Calculated properties

Formula & Case & Method & Remark & Result \\
\hline
α-cristobalite SiO2(101) with 4.9 single silanols per nm² & reaction O-Ga(NMe2)2* + H → O-Ga(NMe2)* + HNMe2 (ligand's removal by a hydrogen atom; following O-H* + Ga(NMe2)3 → O-Ga(NMe2)2* + HNMe2; the grafted Ga is bonded to one O and one OH of the surface), 1.63 nm² cell & r2SCAN+rVV10 & the saddle may be that of another motion & Bader charge on the reacting Ga atom in the transition state 1.82 e; Bader charge on the reacting N atom in the transition state -1.20 e; Bader charge on the reacting H atom in the transition state 0.00 e \\
OH- and H-covered (10-10) face of GaN (one OH on each topmost gallium, one H on each topmost nitrogen) & etch step *NH + HF(g) → F (on 1 Ga) + *NH-H (HF splitting its H-F bond), 0.99 nm² cell & r2SCAN+rVV10 & charges from the smooth valence density & Bader charge on the reacting Ga in the TS 1.74 e; Bader charge on the reacting N in the TS -1.59 e; Bader charge on the reacting F in the TS -0.77 e; Bader charge on the reacting H in the TS 0.59 e \\